Simulation summary

At the optPBE-vdW level, BeCd6S7 in #146 shows a hole mass (harmonic mean over directions) of 0.355 m_e. According to PBEsol, LiLuCl4 in I41/a (+2.4% biaxial strain in the (100) plane, other dimensions held) (remark: doubtful) has a hole mass (harmonic mean over directions) of 1.079 m_e. According to HSE06, O3PbSr in #167 (remark: doubtful) has a hole mass (harmonic mean over directions) of 0.822 m_e. At the WC level, Si in #12 ((010)-plane biaxial strain: +3.6%, cell clamped out of plane) shows a hole mass (harmonic mean over directions) of 0.245 m_e. When unstrained Si (Fd-3m) is measured, the hole mass is 0.49 m_e (300 K).